DFT results

Within r²SCAN-D4//ωB97X-D3(BJ), gaseous NbCl5(NH3) (name: amminepentachloroniobium) (remark: not checked against measurements) is found to have a vertical IE of 9.90 eV, an adiabatic ionization energy of 9.52 eV, a vertical electron affinity EA_v of 2.24 eV, an adiabatic EA of 2.65 eV and a VDE (anion) of 2.78 eV.
An O atom (bonded to 2 In, 1 Ga and 1 Zn; to 1 In, 1 Ga and 1 Zn without the defect; 3.12 Å from the defect) at interstitial H (charge +1; as a hydroxyl; nearest metals Ga at 2.4 Å, Zn at 2.5 Å, In at 2.5 Å, Zn at 2.7 Å and In at 2.7 Å) in a-InGaZnO (In:Ga:Zn = 4:2:3) was studied in r2SCAN (remark: such values missed their lab check; a learned potential made the glass), where its ¹⁷O quadrupolar coupling constant C_Q equals 4.71 MHz and its ηQ equals 0.83.
wurtzite AlN with Mg on 12.5% of the cation sites and compensating vacancies on 4.17% of the N sites (σ = 0, monodomain, single SQS configuration, Al42Mg6N46) was studied in PBEsol (remark: not checked against measurements), where its piezoelectric coefficient e33 equals 1.78 C/m2, its piezoelectric coefficient e31 equals -0.63 C/m2, its piezoelectric coefficient e15 equals -0.38 C/m2 and its substrate-clamped piezoelectric coefficient (e31,f) equals -1.28 C/m2.
Within r2SCAN, LuRuGe (space group Pnma) (geometry optimized at the r²SCAN level, axis convention b < a < c) is found to have an areal ballistic conductance for transport normal to the (111) plane of 0.567 ×10¹⁵ S/m².
a 5-atom Ru cluster on Si(111), with one CH3 on each top Si atom (lowest heaped or upright form) was studied in r²SCAN+rVV10, where its minimum Ru-Ru interatomic distance in the cluster equals 2.24 angstrom, its shortest distance to a surface H atom equals 1.94 angstrom, its Q_Bader of the cluster equals 0.13 e, its net spin magnetisation of the cluster by Hirshfeld partitioning equals 0.1 μ_B and its adhesion energy relative to the free cluster frozen in its supported geometry (positive = bound) equals 1.55 eV.
Within HSE06-D3(BJ)//r²SCAN+rVV10, triethylaluminium adsorbed on methylated amorphous SiO2 (a model of SiOCH), with 2.8 Si-CH3 and 1.4 OH per nm² (1.45 nm² cell) (remark: not checked against measurements; one patch of a glass that a learned potential made; the slab may have a lower form) is found to have a non-dissociative adsorption energy (negative if bound) of -1.16 eV.
The reaction O-[C2H6ClSi]* + MoO2Cl2 → O-MoOCl2(O[C2H6ClSi])* at a full inhibitor layer of dichlorodimethylsilane (bound by SiMe2Cl2 + H* → SiC2H6Cl* + HCl; 3.6 per nm²), less one molecule per cell, on a-Al2O3 (7.2 OH/nm²) (A = 1.11 nm², P = 10 Pa) was studied in transition-state theory on ωB97M-V//r²SCAN+rVV10 (remark: not checked against measurements; one patch of a glass that a learned potential made; the slab has a lower form; with estimated vibrations), where its Arrhenius parameter Ea for the rate constant from the adsorbed state at 400 °C equals 0.88 eV, its lg(k/s⁻¹) for the reaction starting from the adsorbed state, 400 °C equals 4.8, its log10(k_rev/s⁻¹) at 400 °C equals 2.8 and its log10 of the site-normalised forward rate (s⁻¹) at 400 °C, reverse step neglected equals -3.4.
An O atom (bonded to 1 In, 1 Ga and 1 Zn; 3.48 Å from the defect) at an O vacancy holding one H (charge -1; as H on metal; the missing O was bonded to 2 In and 1 Zn; nearest metals Zn at 1.4 Å, Ga at 1.5 Å, In at 2.4 Å, Zn at 2.9 Å and Zn at 3.5 Å) in amorphous InGaZnO4 (cooled at 3 K/ps) was studied in r2SCAN (remark: such values missed their lab check; a learned potential made the glass; metals trap two of the electrons, and in HSE06 such forms are almost never as stable as charge +1), where its ¹⁷O quadrupolar coupling constant C_Q equals 5.18 MHz and its ηQ equals 0.28.
Na3B20 (space group Cmmm) (r²SCAN geometry, c < a < b setting) was studied in LAK + Boltzmann transport with a constant mean free path (remark: the same calculation in r2SCAN missed its lab check; a component's sign depends on the scattering that is assumed; so anisotropic that a polycrystal's value can lie far from the mean), where its ordinary RH (B ∥ a, B → 0, 295 K) equals 35.1 ×10⁻¹⁰ m³/C, its ordinary Hall effect (OHE) coefficient in a weak b-axis magnetic field at 295 K (negative for electrons) equals 9.73 ×10⁻¹⁰ m³/C, its ordinary part of the weak-field Hall coefficient at 295 K for H//c (RH < 0 if electron-like) equals -1.36 ×10⁻¹⁰ m³/C and its orientationally averaged weak-field ordinary Hall coefficient at 295 K equals 14.5 ×10⁻¹⁰ m³/C.
Within ωB97M-V/SMD//B3LYP-D4 with no outer waters, In(C2H7NO)(OH)(H2O)3²⁺ (aq) (distorted octahedral, singlet, ligand bound by 1 alcohol OH and 1 amine N, protonated at coordinated alcohol O; ligand, in any protonation state: ethanolamine) is found to have an In–N(amine) Wiberg bond index of 0.38, a Wiberg bond order from In to the ligand's alcohol OH of 0.26, an In-OH bond order (Wiberg) of 0.62, an In–Ow Wiberg bond index (min) of 0.27 and a maximum In–OH₂ Wiberg bond index of 0.29.
An O atom (bonded to H and C; donating an H bond to O) of intact adsorbed CF3COOH on (2×2)-O_hcp/Ru(0001) at θ_O = 0.25 (surface coverage 0.99 nm⁻²) was studied in PBEsol ΔSCF on r²SCAN+rVV10 geometries (remark: not checked against measurements), where its XPS chemical shift of O 1s vs. O bonded to H and C in the free CF3COOH molecule, corrected by adding the adsorbate-free surface's work function equals -2.84 eV.
Within ωB97M-V/C-PCM//B3LYP-D4, the breaking of the silicon–oxygen bond of SiF3-OSiH3, a cluster mimicking SiO2, by the F⁻ anion with the NH4⁺ cation in water (3 extra explicit H2O, [preassociated etchant] = 1 M, associative mechanism) (remark: this method missed its lab check; the change with temperature is unreliable) is found to have a log10 of the pseudo-first-order Eyring rate constant per bond in s⁻¹ at 80 °C and 1 mol/L preassociated etchant of 6.3.